{"formula": "(0001) surface of wurtzite (P63mc) AlN", "case": "with water at a chemical potential of -1.5 eV from a free molecule's energy at 0 K, lowest termination found, mean of both sides, with OH⁻ added on the polarization's positive face and H⁺ added on its negative one", "xc": "r2SCAN+rVV10", "remark": "not checked against measurements", "water coverage [H2O per nm²]": 4.5}
{"formula": "surface with Miller indices (111) of HfO2 in its monoclinic P21/c structure", "case": "with water at a chemical potential of -1.5 eV from a free molecule's energy at 0 K, lowest termination found", "xc": "r2SCAN+rVV10", "remark": "not checked against measurements", "water coverage [H2O per nm²]": 4.1}
{"formula": "(010) surface of antipolar orthorhombic (Pbca) ZrO2", "case": "long axis a, with water at a chemical potential of -1.0 eV from a free molecule's energy at 0 K, lowest termination found", "xc": "r2SCAN+rVV10", "remark": "not checked against measurements", "water coverage [H2O per nm²]": 3.9}
{"formula": "(110) surface of rock salt (Fm-3m) MgO", "case": "with water at a chemical potential of -1.5 eV from a free molecule's energy at 0 K, lowest termination found", "xc": "r2SCAN+rVV10", "remark": "not checked against measurements", "water coverage [H2O per nm²]": 10.1}
{"formula": "the (111) surface of polar orthorhombic (Pca21) Hf0.5Zr0.5O2", "case": "polar axis c, with water at a chemical potential of -1.5 eV from a free molecule's energy at 0 K, lowest termination found, mean of both sides, with OH⁻ added on the polarization's positive face and H⁺ added on its negative one", "xc": "r2SCAN+rVV10", "remark": "not checked against measurements", "water coverage [H2O per nm²]": 1.1}
{"formula": "(001) surface of rutile (P42/mnm) TiO2", "case": "with water at a chemical potential of -1.5 eV from a free molecule's energy at 0 K, lowest termination found", "xc": "r2SCAN+rVV10", "remark": "not checked against measurements", "water coverage [H2O per nm²]": 4.8}
{"formula": "(001) surface of θ (C2/m) Al2O3", "case": "with water at a chemical potential of -1.0 eV from a free molecule's energy at 0 K, lowest termination found", "xc": "r2SCAN+rVV10", "remark": "not checked against measurements", "water coverage [H2O per nm²]": 5.9}